Simulation summary

Compound	Case	Theory	Remark	Result
H-covered diamond(111)	neutral N atom on C's site, 0.88 nm² supercell	r²SCAN+rVV10	a carrier lies partly on the slab's underside; a state is metallic, and so sensitive to the k-mesh	change in the cell's outward dipole (with N in the top atomic layer, from the slab with N in the eighth atomic layer) -0.56 e Å; change in the cell's outward dipole (with N in the fourth atomic layer, from the slab with N in the eighth atomic layer) -0.20 e Å
α-cristobalite SiO$_2$(101) surface with 4.9 single silanol groups/nm²	reaction O-ZnMe* + NH3 → O-Zn(NH2)* + CH4 (co-reactant's ligand exchange; following O-H* + ZnMe2 → O-ZnMe* + CH4; the grafted Zn is bonded to one O of the surface), 1.63 nm² supercell	r²SCAN+rVV10	-	difference in surface-normal dipole per cell, reacted surface without any gaseous product minus the step's starting surface (positive towards the vacuum) -0.04 e Å